First-principles data

Compound  Symmetry  Method  Calculated lowest direct bandgap [eV]  measured
rutile SnO2  P42/mnm  GW (G0W0 from PBE)  1.735  band gap 3.6 eV (n-type)